transition-state theory on r2SCAN+rVV10 gives the reaction [C4H9O3P]* + Ru(tmm)(CO)3 → [C4H9O3P]Ru(tmm)(CO)2* + CO (Ru(tmm)(CO)3 = tricarbonyl(trimethylenemethane)ruthenium) at a full inhibitor layer of butylphosphonic acid (bound by BuPO3H2 → PC4H10O3* + H*; 3.8 per nm²) on bare TiSi2(001) in the C54 phase (10 Pa gas pressure, 1.57 nm² cell) (remark: not checked against measurements; the slab has a lower form; with estimated vibrations) a log₁₀ of the net reaction rate per surface site (s⁻¹) at 150 °C, side reactions ignored of -20.9, a log₁₀ of the net reaction rate per surface site (s⁻¹) at 250 °C, side reactions ignored of -17.3 and a log₁₀ of the net reaction rate per surface site (s⁻¹) at 350 °C, side reactions ignored of -14.9.

r²SCAN gives gold at an interstitial site (Au_i) in baddeleyite-type hafnium oxide (M_tot = 0 μ_B at q = +3, M_tot = 1 μ_B at q = +2) (remark: one charge is never the lowest (negative U); this method missed its lab check) a (+3/+2) charge transition level above the VBM of 1.45 eV and a (+3/+2) charge transition level below the CBM of 3.13 eV.

a collision-limit estimate on ωB97M-V//PBE0-D3(BJ) gives the gas-phase reaction MgCl(OMe) → MgCl + OMe (remark: not checked against measurements) an upper-limit estimate of log10(k_∞ / s⁻¹) at T = 200 °C of -25.1, an upper-limit estimate of log10(k_∞ / s⁻¹) at T = 300 °C of -17.6 and an upper-limit estimate of log10(k_∞ / s⁻¹) at T = 400 °C of -12.3.

scalar-relativistic MP2 gives the C + Pb system (two neutral atoms in free space) (lowest potential curve found, separated-atom asymptote set to zero) (remark: not checked against measurements) a V(r = 0.7 Å) of 264.8 eV.

DD-RSH-CAM predicts that a nickel atom occupying an indium lattice site (Ni_In) in zinc-blende indium arsenide (remark: this charge state isn't settled) has a d_NN(Ni–As) at q = -1 of 2.49 Å and a Ni displacement from the ideal lattice site, charge state -1 of 0.06 Å.

r2SCAN+rVV10//rev-vdW-DF2 gives the reaction OH* → H* + O* on Ni/Si-terminated NiSi(010) (axes b < a < c) (remark: not checked against measurements) a reaction energy with each species adsorbed separately of -0.55 eV.

r2SCAN+rVV10 predicts that one NH3 molecule in amorphous sp²-bonded BN (at one cell's bottleneck, in a ring of 6 B and 6 N atoms, centred 1.88 Å from the nearest atom of the undisturbed glass, closest contact H to N 1.82 Å) (remark: not checked against measurements; the glass is a bond-switching model; for the intact gas, which may also react with the glass; a lower path may be missing) has an activation energy for permeation, from the gas phase to the top of the easiest path through the glass of 3.12 eV, a diffusion activation energy E_D (maximum along the most favourable pathway through the glass, measured from the most stable site) of 4.68 eV and a zero-point energy correction to the permeation barrier of 0.18 eV.

r2SCAN+rVV10 gives the reaction Hf(NEtMe)4 → Hf(NEtMe)3* + NEtMe* (Hf(NEtMe)4 = tetrakis(ethylmethylamido)hafnium) on Ru(0001)-(2×2)-O (0.25 ML, hcp sites) (in-plane cell area 1.01 nm²) (remark: crowded by its periodic images) a Bader charge of the reacting Ru atom at the transition state of 0.23 e, a Bader charge of the reacting O atom at the transition state of -1.10 e, a Bader charge of the reacting Hf atom at the transition state of 2.38 e and a Bader charge of the reacting N atom at the transition state of -1.06 e.